Crystal & System & Theory & Remark & Result \\
\hline
Si:O (Fd-3m, 3.12 at.% substitutional, N_O = 1.5×10²¹ cm⁻³) & periodically repeated neutral impurities of C$_{2v}$ symmetry, r2SCAN lattice of the pure host, spin-orbit coupling not included & TASK on r2SCAN geometries & not checked against measurements; the host is distorted throughout the cell & host-core-aligned shift of the valence band maximum (VBM) with doping -0.157 eV; valence-band-edge spectral weight after doping 70 %; atom-projected weight of O at the valence band edge E$_{V}$ 1.9 %; CBM shift upon doping, with host-core alignment 0.030 eV; spectral weight P$_{Km}$(k) of the conduction band edge state 89 %; O share of the CB edge 1.5 % \\
β-Si$_{3}$N$_{4}$(0001) slab terminated by 6.0 NH$_{2}$ and 6.0 NH per square nanometer of surface & N atom (in a molecule with no bond to the surface; bonded to 2 N; accepting an H bond from N) of intact adsorbed benzotriazole, surface coverage 0.67 nm⁻² & PBEsol ΔSCF on r2SCAN+rVV10 geometries & its lab check passed, but had no case like this & E$_{B}$(N 1s) (adsorbate-free surface E$_{vac}$ = 0, calibrated to one experimental line) 404.52 eV; N 1s CLS relative to the substrate component 3.97 eV \\